Calculations on an atomically thin sheet of TiCrBr6 with PBEsol yield a mean distance to the nearest neighbour of 2.508 Å, a height between the outermost atoms of 2.899 Å, a lattice constant a of 6.435 Å and a mean distance from Br to its 2 nearest neighbours of 2.520 Å.

With PBEsol, we obtain for a slab model of the (11-20) surface of ordered Sc0.5In0.5N (film thickness ~8 Å, {110}-oriented with respect to the parent cubic axes, Sb in place of the outermost N) a mean distance to the nearest neighbour of 2.326 Å, a height between the outermost atoms of 9.712 Å and a distance from a replaced site to the nearest atom of the rest of the film of 2.766 Å.